Simulation summary

crystal  space group  case  theory  remark  result  measured
rutile titanium dioxide  -  +2.4% [001] uniaxial strain, lateral dimensions fixed  PBE  -  calculated band gap 1.75 eV  unstrained TiO2 (rutile, P42/mnm): band gap 3.0 eV
GeSi2  P-3m1  -2% equibiaxial strain in (0001)  SevenNet-0 (machine-learned potential)  -  energy relative to the unstrained cell 8.200 meV/atom; mean in-plane stress, positive in tension -3.159 GPa  -
Pr2VCrO6  P4/mmm  -  PBE  -  volume 11.6 Å³/atom  -
In3GaTe2Se2  F222  at a pressure of 3 GPa  PBEsol  -  calculated band gap 0.00 eV  -
MoCSi  I4mm  +0.8% equibiaxial strain in (001)  PET-OMat-S (machine-learned potential)  -  energy relative to the unstrained cell 2.624 meV/atom; mean in-plane stress, positive in tension 4.277 GPa  -
Ba2ZrRuO6  C2/m  using the Sr2ZrRuO6 cell parameters  PBE  -  net moment 0.20 μB/atom  -
MnP-type nickel monosilicide  Pnma  at a pressure of 1.5 GPa  PBEsol  -  calculated band gap 0.00 eV  NiSi (Pnma) at ambient pressure: band gap 0 eV (metallic, no gap)
GdN  Fm-3m  at 8 GPa  PBEsol  -  lattice constant a 4.850 Å; density 9.969 g/cm³; mean distance to the nearest neighbour 2.425 Å; shortest distance from Gd to its first shell of neighbours 2.425 Å; longest distance from Gd to its first shell of neighbours 2.425 Å; change in volume -4.453 %  GdN (NaCl type, Fm-3m) at ambient pressure: a = 4.99 Å; GdN (cubic, Fm-3m) at ambient pressure: density 9.1 g/cm³ (theoretical density)
In2AuAlSb4  P-4m2  -  revTPSS  -  density of states within about 0.2 eV of the Fermi level 0.435 states/eV per atom  -
Tl2InSbS4  P-42c  -  LDA  -  volume 25.9 Å³/atom  -
aluminum phosphide (AlP)  R-3m  -  PBE  -  density 2.239 g/cm³; mean distance to the nearest neighbour 2.321 Å; lattice constant a 3.883 Å; lattice constant c 19.75 Å; mean distance from the Al site to its 4 nearest neighbours 2.455 Å  AlP (cubic, F-43m): density 2.4 g/cm³ (300 K)
PdAg2ZnAl4  Amm2  -  WC  -  volume 15.7 Å³/atom  -
Ho3CrB7  Cmcm  -  PBE  -  energy of formation -0.62 eV/atom  -
HfMoCl6  P312  at a pressure of 3 GPa  r2SCAN  -  density of states within about 0.2 eV of the Fermi level 0.388 states/eV per atom; spin polarisation near the Fermi level -100 %; largest spin moment on one atom 1.781 μB  -
Hf2Sn2S7Se  Cm  -  PBE  -  calculated band gap 0.30 eV  -
orthorhombic tin selenide  Pnma  (100) plane strained biaxially by -2.4%, remaining dimensions unchanged  PBE0@PBE  doubtful  calculated band gap 1.28 eV  unstrained SnSe (orthorhombic, Pnma): band gap 0.9 eV